trigonal Al2NP (P3m1) (under biaxial strain of +1.2% in the (0001) plane) was studied in DFT-PBEsol, where its calculated band gap equals 0.00 eV. Within DFT-PBEsol, orthorhombic KLaTi2O6 (Amm2) (external pressure of 4 GPa) is found to have a calculated band gap of 1.90 eV. As measured, unstrained TaAl3 (I4/mmm) has a band gap of 0 eV (metallic, no gap). Within DFT (LDA), D022 TaAl3 (I4/mmm) (+1% uniaxial strain along [001]) is found to have a calculated band gap of 0.00 eV. Within r²SCANh, trigonal Cu2InAlO4 (P-3m1) is found to have a calculated band gap of 1.65 eV. Within HSEsol, trigonal Sr3O2S (P-3m1) is found to have a calculated band gap of 3.19 eV. MgGd2Ge2 (P4/mbm) (+1% biaxial strain in the (100) plane, other dimensions held) was studied in DFT-PBEsol, where its calculated band gap equals 0.00 eV. Within PBE0, CuP2SbSe6 (P-31c) (+1.6% biaxial strain in the (11-20) plane, other dimensions held) is found to have a calculated band gap of 2.32 eV. B5P3As2 (R3m) (+1.5% uniaxial strain along [0001]) was studied in MS2, where its calculated band gap equals 1.38 eV.